DFT results

1. Cl4N4Ti3Zr (space group Cmm2), free-standing 2D crystal, thickness 1 layer: PBE+D3(BJ) energy of cleavage 0.27 J/m2
2. SSeSn (space group Cm), free-standing 2D crystal, 2-layer stack: r²SCAN+D3(BJ) energy of cleavage 0.30 J/m2
3. TlGaS2 (thallium thiogallate) (space group P3m1), free-standing 2D crystal, 4-layer stack: r²SCAN+D4 energy of cleavage 0.38 J/m2
4. MoSeTe (space group P-3m1), free-standing 2D crystal, 4-layer stack: PBE+D3(BJ) energy of cleavage 0.65 J/m2
5. SeTeV (space group P3m1), free-standing 2D crystal, 2-layer stack: PBE+D3(BJ) energy of cleavage 0.65 J/m2
6. γ-gallium monoselenide, free-standing 2D crystal, 3-layer stack: PBE+D3(BJ) energy of cleavage 0.31 J/m2
7. tetradymite-type Sb2SeTe2 (space group R-3m), sheet, 2 layers: PBE+D3(BJ) energy of cleavage 0.46 J/m2
8. SSb2SeTe (space group R3m), free-standing 2D crystal, 3-layer stack: PBE+D3(BJ) energy of cleavage 0.43 J/m2
9. BiSb3Se4Te2 (space group Pm), free-standing 2D crystal, thickness 1 layer: PBE+D3(BJ) energy of cleavage 0.41 J/m2
10. SnPtS4 (space group P2/m), sheet, 2 layers: SevenNet-0+D3(BJ) (machine-learned potential) energy of cleavage 0.47 J/m2
11. O2PbSn (space group P4mm), free-standing 2D crystal, thickness 1 layer: LDA energy of cleavage 0.50 J/m2
12. TaS2 (space group R-3m), sheet, 5 layers: optB88-vdW (remark: doubtful: it includes the strain energy of another functional's geometry) energy of cleavage 0.40 J/m2